Computed values

Compound; Symmetry; Theory; Result
In9Se8; P-6m2, no. 187; a learned potential, on slabs that it relaxed and DFT didn't; "area-weighted surface energy of the Wulff shape (MLIP-relaxed slabs, no DFT relaxation) 0.23 J/m²; area fraction of the dominant facet family in the Wulff shape (MLIP-relaxed slabs, no DFT relaxation) 59 %; flatness of the equilibrium crystal shape from slabs relaxed with a machine-learning potential rather than DFT 2.96; equilibrium morphology elongation (slabs optimised with an ML potential, not with DFT) 1; ECS sphericity from MLFF-relaxed slabs without DFT relaxation 0.77"
KSc3S5; Pnma, no. 62; r2SCAN meta-GGA; "shear modulus 28 GPa; Young's modulus E 70 GPa"
(102)-oriented TlGa3N4 surface; I-42m, no. 121; r2SCAN meta-GGA; ionization potential 5.70 eV
Ca3EuCl4F4; P4mm, no. 99; r2SCAN meta-GGA; theoretical E_gap 1.17 eV